First-principles data

| Compound | System | Theory | Remark | Infrared intensity per cell for polarization perpendicular to the surface [km/mol] |
|---|---|---|---|---|
| hydroxylated α-cristobalite SiO2(101) (single silanols, 4.9 OH/nm²) | band of the symmetric C-H stretch of CH3 bonded to O (2 modes per cell) at the reacting site after the step O-Hf(OMe)3* + H2S → O-Hf(OMe)2(SH)* + MeOH (earlier: Hf(OMe)4 monomer binds at O-H and loses OMe as MeOH), 1.6 nm² cell | GGA-PBEsol | not checked against measurements; the product may have lower forms | 41 |